{"compound": "Zr16N15", "space_group": "Im-3m, no. 229", "method": "DFT (r2SCAN)", "G [GPa]": 145, "elastic modulus (E) [GPa]": 365}
{"compound": "Sc2Tc2O7", "space_group": "Fd-3m, no. 227", "method": "DFT (r2SCAN)", "G [GPa]": 100, "elastic modulus (E) [GPa]": 258}
{"compound": "Co2Ni6Cu2H5", "space_group": "P-3m1", "method": "DFT (PBEsol)", "G [GPa]": 79, "elastic modulus (E) [GPa]": 211}
{"compound": "Li2Mn2F7", "space_group": "P-1, no. 2", "method": "r2SCAN+U", "G [GPa]": 16, "elastic modulus (E) [GPa]": 41}